First-principles data

[r2SCAN+rVV10] bare TiN(100) surface, Cl atom (bonded to Ti of the surface; one of 2 alike) of intact adsorbed SOCl2, surface coverage 0.86 nm⁻² (remark: partly dissociated, with a bond stretched by over 18%; at best metastable, as a reacted form is lower): bond length Cl-Ti (to the surface) = 2.50 Å, height above the adsorbate-free surface's top heavy atom = 2.5 Å